First-principles data

r2SCAN on r2SCAN+rVV10 geometries predicts that a C atom (bonded to 2 H, N and C; C-N 1.46 Å, C-C 1.53 Å; one of 3 alike) of intact adsorbed Zr(NEtMe)4 on bare (0001) β-Si₃N₄ (θ = 0.67 nm⁻²) (remark: the surface is metastable, as it has a lower form; partly dissociated, with a bond stretched by over 18%) has a Q_Bader of C (ground state) of 0.40 e, a final-state Bader charge of C, including the core-hole charge of -0.72 e, a Bader electron gain ΔN of the adsorbate in response to core ionization (overestimates the transferred charge) of 0.22 and a spread of the C 1s initial-state shifts across like atoms (highest minus lowest) of 0.23 eV. r2SCAN on r2SCAN+rVV10 geometries gives a C atom (bonded to 3 H and N; one of 4 alike) of intact adsorbed Mo(NtBu)2(NMe2)2 on bare Cu(111) (coverage 0.67 per nm²) a Q_Bader of C (ground state) of 0.28 e, a final-state Bader charge of C, including the core-hole charge of -0.81 e and a Bader electron gain ΔN of the adsorbate in response to core ionization (overestimates the transferred charge) of 0.56. r2SCAN on r2SCAN+rVV10 geometries gives a C atom (bonded to H, 2 C and Co; one of 5 alike) of intact adsorbed CoCp(CO)2 on pristine (001) facet of m-HfO₂ (θ = 0.95 nm⁻²) (remark: the surface is metastable, as it has a lower form; a bond of the surface opens; less sure, as electrons probably drifted into a level that the hole pulls down) a final-state Bader charge of C, including the core-hole charge of -1.26 e and a Bader electron gain ΔN of the adsorbate in response to core ionization (overestimates the transferred charge) of 0.28. r2SCAN on r2SCAN+rVV10 geometries predicts that a C atom (in a molecule with no bond to the surface; bonded to H and 2 N; C-N 1.32 to 1.34 Å) of intact adsorbed 1,2,4-triazole on Si(100)-(2×1):H,OH with one of each on every dimer and all OH along the same edge of the row (θ = 0.85 nm⁻²) (remark: the surface is metastable, as it has a lower form) has a Q_Bader of C (ground state) of 1.09 e, a final-state Bader charge of C, including the core-hole charge of -0.19 e and a Bader electron gain ΔN of the adsorbate in response to core ionization (overestimates the transferred charge) of 0.09. r²SCAN gives the F_C–Ge_Si center in 4H-silicon carbide (P6₃mc) (4H polytype, charge +3, on the C site with 4 Si at 1.88 to 1.90 Å and the Si site with 4 C at 1.89 to 1.90 Å, atom: C with 3 Si at 1.88 to 1.93 Å and 1 Ge at 1.89 Å, 1.9 Å from the defect) a QTAIM atomic charge of C in the ground state of -2.37 e and a Δq_Bader(C) relative to the pristine bulk of 0.40 e. r2SCAN on r2SCAN+rVV10 geometries gives a C atom (bonded to 3 H and N; one of 8 alike) of intact adsorbed Sn(NMe2)4 on clean TiN(100) (θ = 0.86 nm⁻²) (remark: at best metastable, as a reacted form is lower; the hole is probably overscreened in this small cell) a final-state Bader charge of C, including the core-hole charge of -0.81 e and a Bader electron gain ΔN of the adsorbate in response to core ionization (overestimates the transferred charge) of 0.63. r2SCAN on r2SCAN+rVV10 geometries predicts that a C atom (bonded to H and 2 C) of intact adsorbed hexafluoroacetylacetone (enol) on hydroxylated wurtzite ZnO(0001) with a bridging OH density of 5.6 × 10¹⁴ cm⁻² (θ = 0.92 nm⁻²) (remark: the slab has an unscreened polarization field; a bond of the surface opens) has a Q_Bader of C (ground state) of 0.09 e, a final-state Bader charge of C, including the core-hole charge of -1.20 e and a Bader electron gain ΔN of the adsorbate in response to core ionization (overestimates the transferred charge) of 0.24. r2SCAN on r2SCAN+rVV10 geometries predicts that a C atom (bonded to 2 O and C) of intact adsorbed EtCOOH on TiO₂(001) (anatase, hydroxylated, terminal OH at 4.7 nm⁻²) (θ = 0.78 nm⁻²) (remark: the real surface's full reconstruction is left out; less sure, as electrons probably drifted into a level that the hole pulls down) has a final-state Bader charge of C, including the core-hole charge of 0.49 e and a Bader electron gain ΔN of the adsorbate in response to core ionization (overestimates the transferred charge) of 0.23.